Computed values

At the HSE06 level, the (110) surface of HfNbMn2 in Fm-3m (6.5 Å film) shows a density of electronic states g(E) within roughly 0.2 eV on either side of the Fermi level of 0.650 states/eV per atom, a spin polarisation in the vicinity of the Fermi level of -38.68 % and a maximum local spin moment of 3.488 μ_B.

According to HSE06, the (001) face of IrBiSe in P2_13, no. 198 (12.6 Å thick layer) has a surface energy of 1.02 J/m².

According to optB88-vdW, a neutral oxygen vacancy in K2NaCoN6O12 in Fm-3, no. 202 (44-atom cell, μ_i = μ_i(pure element)) (remark: doubtful: it includes the strain energy of another functional's geometry) has an energy of formation of 2.09 eV.

At the MACE-MPA-0 (machine-learned potential) level, Pb6STe2Se3 in C2/m, no. 12 shows a bulk modulus K of 42 GPa.

At the r²SCAN level, the (10-10) surface of Ca6AuSb2 in P-62m (14.2 Å film) shows a surface energy of 0.57 J/m².

At the HISS level, Sc3AgAu2Al3 in P31c shows a V/N of 18.4 Å^3/atom.

According to HSEsol, a (010) film of CaNiAl (about 8 Å thick (on the ordered crystal's own axes), with Pt for the outermost Ni) has a calculated bandgap of 0.00 eV.

According to r2SCAN+rVV10, a neutral cesium vacancy in cubic perovskite caesium cadmium chloride (35-atom cell, μ_i = μ_i(pure element)) has an energy of formation of 6.42 eV.

At the r2SCAN+rVV10 level, a neutral molybdenum self-interstitial in V2ReMoS8 in Pmm2, no. 25 (24-atom supercell) shows a max. displacement of host atoms of 0.122 Å.

At the HSE06 level, SrNiAl2 in R3m, no. 160 shows a density of electronic states g(E) within roughly 0.4 eV on either side of the Fermi level of 0.463 states/eV per atom.

According to r²SCAN, a sheet of TiSnPt2Se8 in Cm, no. 8 (2-layer) has a calculated bandgap of 0.68 eV.

According to WC, a substitutional bismuth impurity at the sulfur site in SrCuSF in P4/nmm, no. 129 (1-in-8 replacement) (remark: doubtful) has a total magnetic moment per cell of 0.004 μ_B and a maximum local spin moment of 0.000 μ_B.

According to GGA-PBEsol, a neutral potassium vacancy (site 2 of 2) in K3InCl6 in R-3, no. 148 (30-atom supercell) has a total magnetic moment per cell of 1 μ_B and a maximum local spin moment of 0.126 μ_B.

At the N12 level, Hg2Zn6SeSTe6 in Cm, no. 8 shows an E_form of -0.35 eV per atom.

According to HSE06, a neutral C interstitial in LaPdIn4Ga2 in P4/mmm (32-atom cell) has a density of electronic states g(E) within roughly 0.4 eV on either side of the Fermi level of 0.275 states/eV per atom.

At the HSE06 level, a substitutional tungsten impurity at the magnesium site (site 1 of 2) in magnesium orthovanadate in Cmce, no. 64 (1-in-6 replacement) shows a substitution energy E_sub of 3.95 eV.

According to GGA-PBEsol, the (100) face of Cs2TlCl5 in I4mm, no. 107 (19.3 Å thick layer) has a CBM depth below vacuum of 4.92 eV.

At the HSE06 level, MgHgZn2Se3S in Cm, no. 8 shows a polycrystalline shear modulus in the Voigt-Reuss-Hill approximation of 21.80 GPa, a Young's modulus (Voigt–Reuss–Hill average) of 58.00 GPa, an excess enthalpy over a mechanical mixture of Cm MgHgZn2Se4 and Cm MgHgZn2S4 of -8.499 meV/atom, a Poisson's ratio (Voigt–Reuss–Hill average) of 0.330, a speed of sound (longitudinal, polycrystalline) of 4.038 km/s and a transverse elastic wave velocity in the polycrystal of 2.033 km/s.

According to GGA-PBEsol, the (001) face of monoclinic magnesium tungsten oxide (7.4 Å thick layer) has an E_vac − E_VBM of 6.92 eV.

At the GGA-PBEsol level, Ga substituting for Mn in MnN in I4/mmm (1 in 16) shows a cell parameter a of 2.908 Å, a lattice parameter c of 4.065 Å, an average distance from the impurity site to the 6 nearest atoms of 2.060 Å and a change in average atomic volume of 0.973 %.

At the GGA-PBEsol level, the (001) face of NaRuBi2O6 in P2_1/c, no. 14 (8.0 Å thick layer) (remark: not the ground state) shows a density of electronic states g(E) within roughly 0.2 eV on either side of the Fermi level of 0.345 states/eV per atom, a spin polarisation in the vicinity of the Fermi level of 0.36 % and a maximum local spin moment of 1.377 μ_B.

According to HSE06, a substitutional chlorine impurity at the oxygen site (site 2 of 2) in LaSi2TaO8 in I-4, no. 82 (1-in-32 replacement) has a calculated maximum bandgap in the neighbourhood of the Fermi energy of 3.121 eV, a calculated energy gap between occupied and unoccupied states of 1.524 eV, a total magnetic moment per cell of 1 μ_B and a maximum local spin moment of 0.395 μ_B.

According to GGA-PBEsol, K substituting for Ti in anatase TiO2 in I41/amd (1 in 10) has an average distance from the impurity site to the 6 nearest atoms of 2.564 Å and a change in average atomic volume of 10.61 %.

At the PET-MAD-S 1.6 (machine-learned potential) level, Pb6Te3SeBr4 in P1, no. 1 shows an E_form of -0.81 eV per atom.

According to r2SCAN+D3(BJ), a neutral aluminum-on-gallium antisite defect (site 1 of 3) in ordered Ga0.75Al0.25N in Fmm2, no. 42 (32-atom cell, μ_i = μ_i(pure element)) has an energy of formation of -1.90 eV.

At the SevenNet-l3i5 (machine-learned potential) level, a substitutional germanium impurity at the nickel site in δ-Al3Ni2 (1-in-12 replacement) shows a substitution energy E_sub of 2.06 eV.

At the r²SCAN level, the (100) face of YAu2Ga2 in I4/mmm, no. 139 (4.0 Å thick layer) shows a surface energy of 1.13 J/m².

According to r²SCAN, the (110) face of Mn2RuSn in F-43m, no. 216 (4.3 Å thick layer) has a calculated bandgap of 0.00 eV.

According to PET-MAD-S 1.6 (machine-learned potential), the (001) face of TaPt4 in I4/m, no. 87 (11.7 Å thick layer) has a surface energy of 2.36 J/m².

At the MACE-MPA-0 (machine-learned potential) level, the (100) face of Be3ZnO4 in I-42m, no. 121 (4.0 Å thick layer) shows a surface energy of 2.57 J/m².

According to PET-MAD-S 1.6 (machine-learned potential), NbMo5 in C2/m, no. 12 has a V/N of 16.0 Å^3/atom.

According to LDA, the (100) face of SnGe2Se2Te in Cmc2_1, no. 36 (8.7 Å thick layer) has a CBM depth below vacuum of 4.01 eV.